G0W0 from r2SCAN predicts that orthorhombic N<sub>2</sub>OSi<sub>2</sub> (space group Cmc2<sub>1</sub>, no. 36) has an electrons' onset of fast impact ionisation by G0W0 of 12.3 eV, a holes' onset of fast impact ionisation by G0W0 of 14.9 eV, a lifetime of electrons 15 eV above the conduction bottom by G0W0 of 2.62 fs and a calculated band gap by G0W0, as the ionisation rates use it of 7.63 eV.